crystal	system	method	remark	ligand-uptake reaction energy [eV]
SnF4(001)	reaction SnH* + F* + SiH4(g) → SnH2* + SiH3F(g) at a top Sn atom (originally bonded to 6 F), 1.65 nm² cell	RPBE//r2SCAN+rVV10	not checked against measurements; a state may be metastable	-0.85